Simulation summary

| Compound | Case | Theory | Remark | Result |
|---|---|---|---|---|
| gas-phase abstraction by NH₂ from Rh(N,N'-dimethylacetamidinate)(CO)₂, giving Rh(CH₃NC(CH₂)NCH₃)(CO)₂ + NH₃ | Me-amd: N,N'-dimethylacetamidinate | ωB97X-D3(BJ) | - | R_C–H (reacting bond in reactant 1) 1.10 Å; C–H Mayer bond order in the first reactant (reacting bond) 0.94; Hirshfeld charge q_Rh in reactant 1 0.22 e; C Hirshfeld charge (reaction site, first reactant) -0.10 e |
| Ti diffusion along the Σ3 (111)[1-10] symmetric tilt grain boundary in bcc W | - | r2SCAN | this method missed its lab check | total activation energy for diffusion along [11̄0] 2.54 eV; total activation energy for diffusion along [112̄] 2.54 eV; activation energy difference relative to bulk diffusion, along the easiest direction -3.03 eV; Qgb,min − Q_bulk + E_seg -2.96 eV |
| interstitial O near the SiO₂/Si(111) interface | 0.5 Å into the Si from interface 2, bonded to 2 Si at charge 0 | TASK | one site in one model; shallow levels aren't counted | stable charge state throughout the Si band gap 0.00 e |
| Q³ α-cristobalite SiO₂(101) surface (4.9 SiOH nm⁻²) | band of the O-H stretch of OH bonded to Hf (the 3rd highest in wavenumber of 3 such; one mode per cell) at the reacting site before the step Hf-O-H* + GaMe3 → Hf-O-GaMe2* + CH4 (earlier: HfCl4 binds at O-H and loses Cl as HCl, then H2O replaces the grafted group's Cl with OH, releasing HCl (three times)), 1.6 nm² cell | PBEsol | such values missed their lab check in r2SCAN+rVV10 | band position (harmonic approximation) 3709 cm^-1 |
| pristine Cu(110) | ordered monolayer of the phosphonic acid C4H11O3P (R-PO(OH)2 → RPO3H* + ½ H2, R = butyl), 3.19 molecules per nm², 2 per cell | rev-vdW-DF2 | this kind of calculation missed its lab check | film thickness from the topmost atom of the uncoated substrate to the topmost atom of the monolayer, ignoring hydrogen 5.4 Å |
| hydroxylated hexagonal La2O3(0001), with 10.0 OH per nm² | surface O atom (bonded to O and 5 La; 3.5 Å below the adsorbate-free surface's top heavy atom) beside reacted XeF2 (split into Xe (with no bond to the surface) and 2 × F (on La)), coverage 0.83 per nm² | HSE06 ΔSCF on r²SCAN+rVV10 geometries | its lab check passed, but had no case like this; one of several forms of this termination; the surface is metastable, as it has a lower form; other products may be lower; a little less sure, as it converged slowly | O 1s core-level binding energy (CLBE, from the surface's pre-adsorption vacuum level, aligned to one measured peak) 535.16 eV |
| gaseous HfEtCl | name: chloro(ethyl)hafnium | binary-encounter-Bethe (BEB) theory on G0W0 levels//ωB97X-D3(BJ) | not checked against measurements; the spin-orbit correction may lower a closed shell slightly too much | total EI cross section (8 eV) 0.424 Å²; total EI cross section (10 eV) 1.30 Å²; total EI cross section (12 eV) 2.29 Å²; total EI cross section (15 eV) 4.48 Å²; total EI cross section (20 eV) 8.07 Å²; total EI cross section (30 eV) 12.4 Å² |
| reaction Ru(cymene)(tmm)* → Ru(CH2C(CH)CH2)(cymene)* + H* on Ru(0001) precovered with 7.5 NH per nm² | 1.59 nm² cell, cymene: p-cymene, tmm: trimethylenemethane | rev-vdW-DF2 | this method missed its lab check on clean surfaces' barriers; the layer has a lower arrangement that the search missed; the clean surface's value is doubtful; it binds differently on the clean surface | TS energy shift, covered minus clean surface, gas-referenced 1.15 eV |